First-principles data

- GaSb [F-43m], scandium on a gallium site at an antiphase domain boundary lying on (110), in the q = 0 charge state: PBEsol on rescaled r2SCAN geometries (VASP) (remark: not checked against measurements) segregation energy (on the site nearest the fault plane, negative if bound) 0.496 eV, segregation energy (on the lowest site near the fault, negative if bound) -0.039 eV
- Ga2O3 with an amorphous structure, O atom (bonded to 3 Ga; 3.94 Å from the defect) at interstitial H (charge -1; as a hydroxyl; nearest metals Ga at 2.4 Å, Ga at 2.7 Å, Ga at 3.6 Å, Ga at 3.7 Å and Ga at 3.7 Å): LAK on r2SCAN geometries (remark: such values missed their lab check; a learned potential made the glass; metals trap two of the electrons, and in HSE06 such forms are almost never as stable as charge +1) quadrupole coupling C_Q of ¹⁷O 5.37 MHz
- Al2O3/Al0.25Ga0.75N(0001) stack, Al atom (bonded to 3 N at 1.89 to 1.98 Å and 1 Ga at 2.68 Å; 1.8 Å from the defect's centre; 6.2 Å into the Al0.25Ga0.75N from the interface at the Ga face (0001) of Al0.25Ga0.75N) at an N vacancy (charge -1; 6.1 Å into the Al0.25Ga0.75N from the interface at the N face (000-1) of Al0.25Ga0.75N) in a stack: PBEsol ΔSCF on HSE06 geometries (remark: atoms' shifts narrowly missed their lab check; one small model of the interface; the glass has partly ordered; the frozen core made Al's shifts 12% off in test molecules) core-level Al 2p binding-energy shift (relative to the same atom without the defect) -0.52 eV, initial-state part of the Al 2p shift (relative to the same atom without the defect) 0.02 eV, final-state (screening) part of the Al 2p shift (relative to the same atom without the defect) -0.54 eV
- asymmetric 44.4° grain boundary (1 -11 5)/(-1 -1 1) (Σ21) in bcc W: PBEsol (remark: not checked against measurements) grain boundary energy 2.69 J/m²
- lone rhodium atom adsorbed on the (111) plane of its own fcc crystal (Rh), ideal bulk termination: RPBE (remark: not checked against measurements) formation energy (against the bulk) 1.29 eV
- gas-phase electron-impact dissociative ionization e + HCNH → HNC⁺ + H + 2e, parent molecule: iminomethyl radical: B2GP-PLYP-D3(BJ)//ωB97X-D3(BJ) (remark: not checked against measurements) thermochemical threshold energy at 0 K 13.40 eV
- MgO [Fm-3m], Li on Mg's site next to interstitial H, in its lowest form at each charge: DD-r2SCAN (remark: not checked against measurements) relaxation volume (charge 0) 1.9 Å³, slope of the formation energy with tensile biaxial strain in the (001) plane (charge 0, minimum over orientations) -40 meV/%, slope of the formation energy with tensile biaxial strain in the (001) plane (charge 0, maximum over orientations) -23 meV/%, slope of the formation energy with tensile strain under uniaxial stress along [110] (charge 0, minimum over orientations) -54 meV/%, slope of the formation energy with tensile strain under uniaxial stress along [110] (charge 0, maximum over orientations) 17 meV/%
- Σ33 (714)[11-2] symmetric tilt grain boundary in diamond-cubic Si: HSE06 (remark: not checked against measurements; may depend on the cell's size) work of separation 2.80 J/m²
- free pair of neutral argon and manganese atoms, lowest state identified, atoms colliding head-on, vs. initial relative kinetic energy: scalar-relativistic CCSD(T) (remark: not checked against measurements) distance of closest approach (at 1 eV) 2.342 Å, distance of closest approach (at 3 eV) 1.921 Å, distance of closest approach (at 10 eV) 1.554 Å, distance of closest approach (at 30 eV) 1.241 Å, distance of closest approach (at 100 eV) 0.924 Å, distance of closest approach (at 300 eV) 0.701 Å
- Ru at the coincidence boundary between Mo (001) and TiN (001), most stable site, solute coverage 1 atom per 0.79 nm², 8:9 coincidence cell, 45° rotation, TiN strained -0.7% and -0.7%: r2SCAN (remark: an idealized interface, with no sites tried inside the TiN) shortest Ru-Ti distance from the solute 2.39 Å, shortest Ru-Mo distance from the solute 2.63 Å, Bader charge of the Ru solute -1.08 e, Hirshfeld magnetic moment of the Ru solute 0.00 μB, Voronoi volume of the Ru solute 14.9 Å³
- gaseous BCl(NH2)2⁺, doublet, cation of: diaminochloroborane: ωB97X-D3(BJ) Hirshfeld charge on the B atom 0.26 e, Hirshfeld charge on the Cl atom 0.02 e, Hirshfeld charge on each amido ligand 0.36 e, Hirshfeld spin population on the B atom -0.01, Hirshfeld spin population on the Cl atom -0.02, Hirshfeld spin population on each amido ligand 0.52
- gaseous ZnMe(NEtMe), name: (ethylmethylamido)(methyl)zinc: binary-encounter-Bethe (BEB) theory on Hartree-Fock orbitals with an ωB97M-V threshold (remark: not checked against measurements) electron-impact ionization rate coefficient (Maxwellian electrons, kT = 2 eV) 6.9e-16 m³/s, electron-impact ionization rate coefficient (Maxwellian electrons, kT = 3 eV) 4.2e-15 m³/s, electron-impact ionization rate coefficient (Maxwellian electrons, kT = 5 eV) 2.3e-14 m³/s, electron-impact ionization rate coefficient (Maxwellian electrons, kT = 10 eV) 1.1e-13 m³/s
- amorphous indium gallium zinc oxide with an atomic ratio of In:Ga:Zn = 1:3:2, O atom (bonded to 2 Ga and 1 Zn; 3.22 Å from the defect) at interstitial H (charge -1; as a hydroxyl; nearest metals Ga at 2.4 Å, Zn at 2.7 Å, Ga at 2.9 Å, In at 3.1 Å and In at 3.2 Å): HSE06 on r2SCAN geometries (remark: such values missed their lab check; a learned potential made the glass; metals trap two of the electrons, and in HSE06 such forms are almost never as stable as charge +1; includes a lasting rearrangement of the glass) quadrupole coupling C_Q of ¹⁷O 6.08 MHz
- gas-phase reaction V(NtBu)(NH2)3 → V(NtBu)(NH2)2 + NH2: a collision-limit estimate on CCSD(T)//PBE0-D3(BJ) (remark: not checked against measurements) log10 of an upper bound on the high-pressure rate constant in s⁻¹ (200 °C) -16.3, log10 of an upper bound on the high-pressure rate constant in s⁻¹ (300 °C) -10.1, log10 of an upper bound on the high-pressure rate constant in s⁻¹ (400 °C) -5.8
- InAl7N8 [Cm], Co on Al's site, an ordered alloy, on the 4b site with 4 N neighbours at a mean 1.89 Å, with chemical potentials relative to the elements of -0.07 eV for Co and -3.06 eV for Al: r2SCAN with HSE06 band edges (remark: the defect may not keep this charge in a larger cell; an unsure finite-size correction; not checked against measurements) formation energy with Fermi level at valence band top (charge +3) 0.38 eV
- Ag, Ga at a substitutional site (Ga_Ag): PBEsol (remark: this method missed its lab check) relaxation volume -0.7 Å³, slope of the formation energy with tensile biaxial strain in the (111) plane 6 meV/%, slope of the formation energy with tensile strain under uniaxial stress along [100] 1 meV/%
- unmodified α-Al2O3(0001) surface, reaction AlCl3(py)2* + 3 H* (on O) → Al vacancy holding 3 H + AlCl3(py)2(g) (py = pyridine) at a top Al atom (originally bonded to 3 O), surface unit cell of 1.37 nm²: RPBE//r2SCAN+rVV10 (remark: not checked against measurements; a state may be metastable; crowded by its periodic images) desorption energy of the etch product 0.35 eV
- a-HfO2 slab with 6.7 surface OH per nm², reaction O-[C3H9Si]* + Hf(NEtMe)4 → O-Hf(NEtMe)3* + [C3H9Si]NEtMe (Hf(NEtMe)4 = tetrakis(ethylmethylamido)hafnium) at a full inhibitor layer of (dimethylamino)trimethylsilane (bound by SiMe3(NMe2) + H* → SiC3H9* + C2H7N; 2.5 per nm²), 1.19 nm² surface unit cell: rev-vdW-DF2//r2SCAN+rVV10 (remark: not checked against measurements; one patch of a glass that a learned potential made) transition-state energy (relative to the separated reactants) 2.44 eV, activation barrier (from the adsorbed state) 3.25 eV, reaction energy (from the separated reactants to the adsorbed products) 0.48 eV, reaction energy (from the separated reactants to the separated products) -0.36 eV
- tBuCOOH adsorbed on α-cristobalite SiO2(101) with 2.4 OSiMe3 and 2.4 OH per nm², coverage 0.61 per nm², reacted: C6H13O2 (with CH3 from the surface, on Si): rev-vdW-DF2//r2SCAN+rVV10 (remark: not checked against measurements; one of several forms of this termination; other products may be lower) reactive adsorption energy from the gas (negative if exothermic) -1.25 eV
- AlN, As substitutional on Al (As_Al), energetically preferred configuration in each charge state: HSE06 (remark: not checked against measurements) transition level above the valence band top at a hydrostatic volume change of -1.5% (0/-2) 4.636 eV, transition level above the valence band top at a hydrostatic volume change of +1.5% (0/-2) 4.498 eV, transition level above the valence band top at -2% biaxial strain in the (001) plane (0/-2) 4.890 eV, transition level above the valence band top at +2% biaxial strain in the (001) plane (0/-2) 4.188 eV, transition level above the valence band top at -1% strain under uniaxial stress along [100] in the most favourable orientation (0/-2) 4.613 eV, transition level above the valence band top at +1% strain under uniaxial stress along [100] in the most favourable orientation (0/-2) 4.490 eV
- layered hexagonal GaN alloyed with Dy (33.3% of the cation sublattice), flat layers imposed, fully relaxed, single Ga32Dy16N48 SQS: r2SCAN (remark: the same calculation in HSE06 missed its lab check; 4f levels left out) calculated band gap (counting any defect levels) 1.5 eV
- gas-phase reaction Al(CH3)2Cp → Al(CH2)Cp + CH4: optB88-vdW//PBE0-D3(BJ) (remark: not checked against measurements) reaction enthalpy at 298 K 215.1 kJ/mol
- appearance of Br⁺ from gaseous PtBr2(CO) under electron impact (co-products: PtBr(CO) + 2 e⁻): B2GP-PLYP-D3(BJ)//ωB97X-D3(BJ) (remark: not checked against measurements; includes a large, rough spin-orbit shift) thermochemical threshold energy at 0 K 13.91 eV
- clean NiSi(010) (Pnma setting, b the shortest axis), surface Si atom (bonded to H, 4 Ni and Si; 0.1 Å above the adsorbate-free surface's top heavy atom; one of 2 alike) beside reacted AsH3 (split into AsH (on Ni and Si) and 2 × H (on Si)), surface coverage 0.89 nm⁻²: PBEsol ΔSCF on r2SCAN+rVV10 geometries (remark: its lab check passed, but had no case like this; the thin slab distorts; the surface is metastable, as it has a lower form; other products may be lower) core-level Si 2p3/2 binding energy (from the Fermi level, calibrated to one measured line) 99.33 eV, core-level Si 2p3/2 binding-energy shift (relative to the substrate's own line) -0.43 eV
- CdS [P6_3mc], (0001) intrinsic stacking fault with ...ABABCACA... stacking, stretched by 3% perpendicular to the plane, with the work term for that constant stress included: HSE06 on r2SCAN geometries (remark: not checked against measurements) fault energy 9.3 mJ/m²
- LuNi4B [P6/mmm]: RPBE (remark: not checked against measurements) Fermi surface area summed over both spins 19.5 Å⁻², mean Fermi velocity 4.06 ×10⁵ m/s, density of states at the Fermi level 0.410 states/(eV atom)
- BaTiO3 perovskite, (111) film, -2% epitaxial strain, R3m structure: LDA (remark: not checked against measurements) strain energy relative to the stress-free cell 56.3 meV per formula unit, mean in-plane stress (positive if tensile) -8.0 GPa
- Ru [Fm-3m], Os substituting for Ru at an intrinsic stacking fault (ISF) on (111), bulk site taken as the zero of energy: r2SCAN (VASP) (remark: not checked against measurements) site energy (1.1 Å from the fault's middle, in hexagonal stacking) -0.012 eV, site energy (3.2 Å from the fault's middle, in cubic stacking) 0.013 eV, site energy (5.4 Å from the fault's middle, in cubic stacking) 0.014 eV, site energy (9.8 Å from the fault's middle, in cubic stacking) 0.002 eV
- gaseous HfCp2Cl2: PBE0-D3(BJ) dipole moment 4.44 D, HOMO energy -6.93 eV, calculated HOMO-LUMO gap 5.45 eV, zero-point energy 452.5 kJ/mol, standard entropy at 298 K 475 J/(mol K), harmonic wavenumber of the strongest infrared band 834 cm-1
- Si(nPr)Cl3 adsorbed on 4H-SiC(0001), with one OH on each top Si atom, coverage 1.02 per nm², intact: ωB97M-V//r2SCAN+rVV10 (remark: not checked against measurements; an idealized termination) adsorption energy (negative if bound) -0.61 eV
- interstitial B at the Σ7 (321)[-111] symmetric tilt grain boundary in CsCl-type RuAl, solute coverage of 1.0 nm⁻²: LAK + Landauer transport (remark: the same calculation in r2SCAN missed its lab check on pure metals' clean boundaries; may not be converged) specific resistance added to the clean boundary's 0.020 fΩ m², specific resistance 1.20 fΩ m², mean electron reflection probability 62.1 %, Landauer conductance per area 0.5174 ×10¹⁵ S/m²
- reaction cyclo[C(CH2CH3)(Si)CHCHCHCH]* → (EtCp)* + Si* on Ni-terminated δ-Ni2Si(100) (axes b < a < c): RPBE//rev-vdW-DF2 activation barrier from the adsorbed reactant 0.62 eV